r²SCAN gives a Si DB (Ge, O and Si back bonds) + H near the interface of HfO2/SiO2 with Si0.5Ge0.5(001) pseudomorphic to Si (0.4 Å into the Si0.5Ge0.5 from interface 4, lower (001) face of Si0.5Ge0.5 against SiO2) (remark: one site in one model; shallow levels aren't counted; a lower structure may be missing) a stable charge across the gap of Si0.5Ge0.5 of 0.00 e.